SmCo₂B₂ (space group #139)
functional: HSE12
near-Fermi-level density of states (DOS, window half-width ≈ 0.2 eV): 0.198 states/eV per atom
near-EF spin polarization: 3.13 %
maximum local spin moment: 5.078 Bohr magnetons

MAX-phase V₂GaC, Ir_Ga, 25% Ir-doped
functional: r²SCAN
lattice parameter along the a axis: 2.891 Å
c lattice constant: 12.87 Å
mean dopant–neighbour distance over the 12 closest atoms: 2.784 Å
volume change per atom: -1.153 %

Y₆Ru₈BiSb (space group #10)
functional: MS-B86bl
volume: 18.8 Å^3/atom

Bi2Te3-type indium(III) telluride, Ca_In, sublattice concentration 1/14
functional: HSE06
remark: doubtful: the cells may differ in a second way, such as a distortion that only some of them made, so their differences needn't come from the stated change
near-Fermi-level density of states (DOS, window half-width ≈ 0.4 eV): 0.318 states/eV per atom

IGZO (space group #160)
functional: LDA
calculated maximum gap around the Fermi energy: 1.218 eV
calculated energy of the lowest unoccupied state relative to the highest occupied state: 1.218 eV
experimental value: InGaZnO4 (phase not stated): band gap = 3.4 eV

IrCo₄Al₅ (space group #123)
functional: r²SCAN
calculated band gap: 0.00 eV

AsS₂, neutral V_S (next to 2 As) in a sheet, S-rich case, periodic cell with 30 atoms
functional: r²SCAN
remark: doubtful: it includes the strain energy of another functional's geometry
E_form: 0.90 eV

Ti₄NiGe₃ (space group #140)
functional: PET-OMat-S (machine-learned potential)
formation energy per atom: -0.63 eV/atom

MgY₂S₃ (space group #139)
functional: MACE-MPA-0 (machine-learned potential)
bulk modulus K: 86 GPa

Sr₂ZnSeO₆ (space group #225)
functional: r²SCAN
calculated density: 5.929 g/cm^3
avg. NN distance rNN: 2.022 Å
lattice parameter along the a axis: 7.751 Å
average distance d_avg from Sr to the 12 nearest atoms: 2.743 Å

Mg3S2Se (space group Cm)
functional: LDA
remark: doubtful: it includes the strain energy of another functional's geometry
formation energy per atom: -1.44 eV/atom

Cs₂BaI₄(010) slab (space group #12), 10.1-Å-thick slab
functional: LDA
conduction band minimum below the vacuum level: 2.54 eV

Ba2LaRh (space group P4/nmm)
functional: PET-OMat-S (machine-learned potential)
bulk modulus K: 17 GPa

low-cristobalite beryllium fluoride, neutral Fᵢ, 48-site supercell
functional: HSE06
calculated maximum gap around the Fermi energy: 8.355 eV
calculated energy of the lowest unoccupied state relative to the highest occupied state: 0.512 eV
net μ_spin per cell: 1 Bohr magnetons
maximum local spin moment: 0.412 Bohr magnetons

BaPdAs, (112̄0) slab, ≈9 Å thick, Pd → Ni substitution at the outermost Pd sites
functional: GGA-PBEsol
avg. NN distance rNN: 2.610 Å
geometric thickness (center to center of the outermost atoms): 6.498 Å
shortest interatomic distance between a substituted site and the remainder of the film: 2.241 Å

Mg₄PdAg₂ (space group #166), neutral V_Mg (7-fold site), 28-site supercell
functional: r²SCAN
near-Fermi-level density of states (DOS, window half-width ≈ 0.4 eV): 0.343 states/eV per atom

Y₄Zr₃O₁₂ (space group #2)
functional: HISS
calculated maximum gap around the Fermi energy: 6.727 eV
calculated energy of the lowest unoccupied state relative to the highest occupied state: 6.727 eV

RuIrNi₂Al₄ (space group #166)
functional: MACE-MPA-0 (machine-learned potential)
G_Hill: 72.31 GPa
VRH Young's modulus: 193.4 GPa
c11: 325.3 GPa
c12: 148.2 GPa
c13: 121.4 GPa
c33: 349.8 GPa

MgSc2Au4Al (space group R-3m), neutral Sc vacancy, 32-atom cell
functional: r²SCAN
near-Fermi-level density of states (DOS, window half-width ≈ 0.4 eV): 0.439 states/eV per atom

MoRu7Co2 (space group Cm), neutral Ru vacancy (site 7 of 7), 30-atom cell, from the pure elements
functional: r2SCAN+rVV10
E_form: 2.45 eV

Ag₄SnSe₅, (001) slab, ≈8 Å thick, Sn → Ti substitution at the outermost Sn sites
functional: GGA-PBEsol
near-Fermi-level density of states (DOS, window half-width ≈ 0.2 eV): 0.422 states/eV per atom

TaMnIr₂ (space group #123), Pt_Ir, sublattice concentration 1/16
functional: r²SCAN
near-Fermi-level density of states (DOS, window half-width ≈ 0.4 eV): 0.563 states/eV per atom
near-EF spin polarization: -25.78 %
net μ_spin per cell: 28.88 Bohr magnetons
maximum local spin moment: 3.705 Bohr magnetons

NaAlSnPbO₆ (space group #146)
functional: r²SCAN
hole conductivity effective mass (directional harmonic mean): 3.146 m_0
mixing enthalpy with respect to R3 NaAlPb₂O₆ and R3 NaAlSn₂O₆: -7.443 meV per atom

InSnSb(112̄0) slab (space group #160), 6.3-Å-thick slab
functional: GGA-PBEsol
surface energy γ: 0.37 J/m2